Calculated properties

- In2PAs (space group Pmn21): r2SCAN bulk modulus B_0 63 GPa
- CuZnO2 (space group P3m1, no. 156): MACE-MPA-0 (machine-learned potential) bulk modulus B_0 128 GPa
- Sc3TiN4 (space group Pm-3m, no. 221): PBE bulk modulus B_0 217 GPa
- Y3AlN4 (space group R-3m, no. 166), same cell size and shape as Y3ScN4: SevenNet-0 (machine-learned potential) bulk modulus B_0 136 GPa